At the r²SCAN+U+rVV10 level, triclinic Mn₂Sb₃O₅I₃ in P1̄ shows an elastic stiffness C44 of 9.5 GPa, an elastic stiffness C55 of 10.2 GPa, an elastic stiffness C66 of 6.3 GPa, an elastic stiffness C14 of -1.8 GPa, an elastic stiffness C15 of -9.4 GPa and an elastic stiffness C16 of -1.7 GPa.
At the r²SCAN+rVV10 level, rhombohedral rubidium lanthanum uranium selenide (Rb₄La₃USe₈) in R3̄m shows an in-plane (ab) electron effective mass of 0.67 m₀ and a m_e*[001] of 0.77 m₀.
At the r²SCAN+rVV10 level, TaS2 in R-3m shows a shear elastic modulus of 28.9 GPa, an elastic modulus (E) of 72.1 GPa, a Poisson coefficient of 0.25, a density of 6.88 g/cm³, an inverse volume compressibility of 37.5 GPa and a universal elastic anisotropy (A_U) of 7.3. In the lab, TaS2 (hexagonal) shows a density of 6.86 g/cm³ (298 K).
According to DFT (r2SCAN), CeNi5Sn in P63/mmc has a calculated band gap with SOC of 0.00 eV.